TbTe3 (Cmcm); r2SCAN+rVV10; 450 nm reflectance: 29 %; 550 nm reflectance: 45 %; 633 nm reflectance: 64 %; 650 nm reflectance: 65 %
YZn10Al2 (Fmmm); r2SCAN; 450 nm reflectance: 73 %; 550 nm reflectance: 72 %; 633 nm reflectance: 70 %; 650 nm reflectance: 69 %
TbAg2Si2 (I4/mmm); r2SCAN; 450 nm reflectance: 45 %; 550 nm reflectance: 45 %; 633 nm reflectance: 50 %; 650 nm reflectance: 51 %
Ir3Si2 (P-3m1); r2SCAN; 450 nm reflectance: 46 %; 550 nm reflectance: 45 %; 633 nm reflectance: 43 %; 650 nm reflectance: 43 %